First-principles data

At the r2SCAN level, B1 Ir3 Th1 (space group Pm-3m) shows a mass per unit volume of 17.20 g/cm³, a decomposition energy (negative if stable) of 92 meV per atom, a cohesive energy of 7.39 eV/atom and a density of states at the Fermi level of 0.06 per eV per atom. According to r2SCAN+rVV10, Au2 Hg1 Sn3 (space group P63/mcm) has a mass per unit volume of 10.89 g/cm³, a decomposition energy (negative if stable) of 73 meV per atom, a cohesive energy of 3.15 eV/atom and a density of states at the Fermi level of 0.45 per eV per atom.